CuLaSTe (P2<sub>1</sub>/c, monoclinic) / AMSET without the carriers' screening of phonons (r2SCAN's bands fitted to HSE06's, with spin-orbit coupling) / AMSET hole drift mobility at T = 600 K 21 cm²/(V s) / AMSET-calculated p-type power factor maximized over carrier concentration at 600 K 9.0 μW/(cm K²) / AMSET thermopower at 600 K for 10¹⁹ cm⁻³ hole doping 305 uV/K / maximum p-type thermoelectric figure of merit at 600 K (assumed κ<sub>L</sub>) 0.30 / μ<sub>h</sub> (AMSET, 600 K, second-best axis) 22 cm²/(V s) / Fröhlich scattering rate for holes in the pristine material at 600 K 142.8 per ps
In<sub>2</sub>P<sub>4</sub>SnZn (I-4, tetragonal), temperature: 600, bands: hse06, carriers: holes, doping: 19 / AMSET without the carriers' screening of phonons (r2SCAN's bands fitted to HSE06's, with spin-orbit coupling) / AMSET hole drift mobility at T = 600 K 66 cm²/(V s) / μ<sub>h</sub> (AMSET, 600 K, second-best axis) 65 cm²/(V s) / relative contribution of polar optical phonons to hole scattering in the pure crystal at 600 K 89 % / Fröhlich scattering rate for holes in the pristine material at 600 K 47.0 per ps / μ<sub>h</sub> (p = 10¹⁹ cm⁻³, 600 K, AMSET) 46 cm²/(V s) / electrical conductivity σ computed with AMSET for 10¹⁹ cm⁻³ hole doping at 600 K 74 S/cm
anorpiment (diarsenic trisulfide) (P-1, triclinic) / AMSET without the carriers' screening of phonons (r2SCAN's bands fitted to HSE06's, with spin-orbit coupling) / AMSET hole drift mobility at T = 600 K 9 cm²/(V s) / AMSET-calculated p-type power factor maximized over carrier concentration at 600 K 5.0 μW/(cm K²) / AMSET thermopower at 600 K for 10¹⁹ cm⁻³ hole doping 420 uV/K / maximum p-type thermoelectric figure of merit at 600 K (assumed κ<sub>L</sub>) 0.27 / μ<sub>h</sub> (AMSET, 600 K, second-best axis) 8 cm²/(V s) / Fröhlich scattering rate for holes in the pristine material at 600 K 146.4 per ps
KRbTe (P4/nmm, tetragonal) / AMSET without the carriers' screening of phonons (r2SCAN's bands fitted to HSE06's, with spin-orbit coupling) / AMSET hole drift mobility at T = 600 K 1 cm²/(V s) / AMSET-calculated p-type power factor maximized over carrier concentration at 600 K 1.0 μW/(cm K²) / AMSET thermopower at 600 K for 10¹⁹ cm⁻³ hole doping 445 uV/K / maximum p-type thermoelectric figure of merit at 600 K (assumed κ<sub>L</sub>) 0.06 / μ<sub>h</sub> (AMSET, 600 K, second-best axis) 1 cm²/(V s) / Fröhlich scattering rate for holes in the pristine material at 600 K 897.8 per ps
HgCd4Se5 (R3m) / AMSET without the carriers' screening of phonons (r2SCAN's bands fitted to HSE06's, with spin-orbit coupling) / AMSET hole drift mobility at T = 600 K 10 cm²/(V s) / AMSET-calculated p-type power factor maximized over carrier concentration at 600 K 4.5 μW/(cm K²) / AMSET thermopower at 600 K for 10¹⁹ cm⁻³ hole doping 357 uV/K / maximum p-type thermoelectric figure of merit at 600 K (assumed κ<sub>L</sub>) 0.19 / μ<sub>h</sub> (AMSET, 600 K, second-best axis) 14 cm²/(V s) / Fröhlich scattering rate for holes in the pristine material at 600 K 187.6 per ps
half-Heusler CoSbZr / AMSET without the carriers' screening of phonons (r2SCAN's bands fitted to HSE06's, with spin-orbit coupling) / AMSET hole drift mobility at T = 600 K 19 cm²/(V s) / AMSET-calculated p-type power factor maximized over carrier concentration at 600 K 88.4 μW/(cm K²) / AMSET thermopower at 600 K for 10¹⁹ cm⁻³ hole doping 575 uV/K / maximum p-type thermoelectric figure of merit at 600 K (assumed κ<sub>L</sub>) 1.98 / μ<sub>h</sub> (AMSET, 600 K, second-best axis) 19 cm²/(V s) / Fröhlich scattering rate for holes in the pristine material at 600 K 77.3 per ps
ordered Ta<sub>0.5</sub>Nb<sub>0.5</sub>O<sub>2</sub> (C2/m, monoclinic) / AMSET without the carriers' screening of phonons (r2SCAN's bands fitted to HSE06's, with spin-orbit coupling) / AMSET hole drift mobility at T = 600 K 2 cm²/(V s) / AMSET-calculated p-type power factor maximized over carrier concentration at 600 K 3.3 μW/(cm K²) / AMSET thermopower at 600 K for 10¹⁹ cm⁻³ hole doping 527 uV/K / maximum p-type thermoelectric figure of merit at 600 K (assumed κ<sub>L</sub>) 0.19 / μ<sub>h</sub> (AMSET, 600 K, second-best axis) 2 cm²/(V s) / Fröhlich scattering rate for holes in the pristine material at 600 K 212.6 per ps
SrSn3Te4 (R-3m), temperature: 600, bands: hse06, carriers: holes, doping: 19 / AMSET without the carriers' screening of phonons (r2SCAN's bands fitted to HSE06's, with spin-orbit coupling) / AMSET hole drift mobility at T = 600 K 106 cm²/(V s) / μ<sub>h</sub> (AMSET, 600 K, second-best axis) 149 cm²/(V s) / relative contribution of polar optical phonons to hole scattering in the pure crystal at 600 K 98 % / Fröhlich scattering rate for holes in the pristine material at 600 K 98.5 per ps / μ<sub>h</sub> (p = 10¹⁹ cm⁻³, 600 K, AMSET) 82 cm²/(V s) / electrical conductivity σ computed with AMSET for 10¹⁹ cm⁻³ hole doping at 600 K 131 S/cm
Ba<sub>4</sub>Cu<sub>2</sub>O<sub>7</sub> (P2<sub>1</sub>/c, monoclinic) / AMSET without the carriers' screening of phonons (r2SCAN's bands fitted to HSE06's, with spin-orbit coupling) / AMSET hole drift mobility at T = 600 K 1 cm²/(V s) / AMSET-calculated p-type power factor maximized over carrier concentration at 600 K 1.6 μW/(cm K²) / AMSET thermopower at 600 K for 10¹⁹ cm⁻³ hole doping 552 uV/K / maximum p-type thermoelectric figure of merit at 600 K (assumed κ<sub>L</sub>) 0.09 / μ<sub>h</sub> (AMSET, 600 K, second-best axis) 1 cm²/(V s) / Fröhlich scattering rate for holes in the pristine material at 600 K 634.4 per ps
Rb2Te3 (Pnma) / AMSET without the carriers' screening of phonons (r2SCAN's bands fitted to HSE06's, with spin-orbit coupling) / AMSET hole drift mobility at T = 600 K 2 cm²/(V s) / AMSET-calculated p-type power factor maximized over carrier concentration at 600 K 2.9 μW/(cm K²) / AMSET thermopower at 600 K for 10¹⁹ cm⁻³ hole doping 484 uV/K / maximum p-type thermoelectric figure of merit at 600 K (assumed κ<sub>L</sub>) 0.16 / μ<sub>h</sub> (AMSET, 600 K, second-best axis) 2 cm²/(V s) / Fröhlich scattering rate for holes in the pristine material at 600 K 474.5 per ps
InSbSe (Pnma), temperature: 600, bands: hse06, carriers: holes, doping: 19 / AMSET without the carriers' screening of phonons (r2SCAN's bands fitted to HSE06's, with spin-orbit coupling) / AMSET hole drift mobility at T = 600 K 16 cm²/(V s) / μ<sub>h</sub> (AMSET, 600 K, second-best axis) 15 cm²/(V s) / relative contribution of polar optical phonons to hole scattering in the pure crystal at 600 K 95 % / Fröhlich scattering rate for holes in the pristine material at 600 K 151.3 per ps / μ<sub>h</sub> (p = 10¹⁹ cm⁻³, 600 K, AMSET) 13 cm²/(V s) / electrical conductivity σ computed with AMSET for 10¹⁹ cm⁻³ hole doping at 600 K 21 S/cm
NaNiIO6 (P312) / AMSET without the carriers' screening of phonons (r2SCAN's bands fitted to HSE06's, with spin-orbit coupling) / AMSET hole drift mobility at T = 600 K 0.0 cm²/(V s) / AMSET-calculated p-type power factor maximized over carrier concentration at 600 K 2.8 μW/(cm K²) / AMSET thermopower at 600 K for 10¹⁹ cm⁻³ hole doping 663 uV/K / maximum p-type thermoelectric figure of merit at 600 K (assumed κ<sub>L</sub>) 0.16 / μ<sub>h</sub> (AMSET, 600 K, second-best axis) 0.0 cm²/(V s) / Fröhlich scattering rate for holes in the pristine material at 600 K 653.4 per ps